## BiSbTe3 [P2/m], Re-on-Sb substitution, ordered alloy, elemental reference states for all atomic chemical potentials
rev-vdW-DF2 with HSE06 band edges results
remark: an unsure finite-size correction; not checked against measurements
defect formation energy at mid-gap: 2.27 eV
stable charge state q at midgap E_F: 1 e

## Al3N4Y [Cm], vanadium-on-Al substitution, chemically ordered alloy, 2a site, 4 N neighbors, mean bond length 1.95 Å, elemental reservoirs
rev-vdW-DF2 with HSE06 band edges results
remark: not checked against measurements
defect formation energy at mid-gap: 1.28 eV
stable charge state q at midgap E_F: 1 e